Calculated properties

## triclinic Ba₃SrC₆ (P1), N replacing C
a hydrogen-like model (on r2SCAN+rVV10's band mass) results
remark: a hydrogen-like estimate
dopant donor level below the conduction-band bottom: 0.04 eV
defect's deepest level, from the nearer band edge: 0.04 eV

## triclinic Ag₁₂Ti₅SnS₁₈ (P1), Cl replacing S
r2SCAN+rVV10, against HSE06's band edges results
dopant donor level below the conduction-band bottom: 0.14 eV
defect's deepest level, from the nearer band edge: 0.14 eV

## monoclinic Cu₂Ga₂TeS₃ (C2), Zn replacing Cu
a hydrogen-like model (on r2SCAN's band mass) results
remark: a hydrogen-like estimate
dopant donor level below the conduction-band bottom: 0.02 eV
defect's deepest level, from the nearer band edge: 0.02 eV

## tetragonal Cs₃KAu₂Br₂ (P4/mmm), Ca replacing K
a hydrogen-like model (on r2SCAN+rVV10's band mass) results
remark: a hydrogen-like estimate
dopant donor level below the conduction-band bottom: 0.12 eV
defect's deepest level, from the nearer band edge: 0.12 eV

## trigonal HfSeS (P3m1), Cl replacing S
a hydrogen-like model (on r2SCAN+rVV10's band mass) results
remark: a hydrogen-like estimate
dopant donor level below the conduction-band bottom: 0.02 eV
defect's deepest level, from the nearer band edge: 0.02 eV

## LiCu4Cd10Ga5S20 (I-4), In on Cd's site
r2SCAN, against HSE06's band edges results
dopant donor level below the conduction-band bottom: 0.12 eV
defect's deepest level, from the nearer band edge: 0.12 eV

## ZnIn2SnN4 (I-4), O on N's site
a hydrogen-like model (on r2SCAN+rVV10's band mass) results
remark: a hydrogen-like estimate
dopant donor level below the conduction-band bottom: 0.00 eV
defect's deepest level, from the nearer band edge: 0.00 eV

## tetragonal CdInAlGeP₄ (I4̄), Si replacing Al
r2SCAN, against HSE06's band edges results
dopant donor level below the conduction-band bottom: 0.21 eV
defect's deepest level, from the nearer band edge: 0.21 eV

## triclinic Fr₂PbO₂ (P1̄), F replacing O
r2SCAN, against HSE06's band edges results
dopant donor level below the conduction-band bottom: 0.98 eV
defect's deepest level, from the nearer band edge: 0.98 eV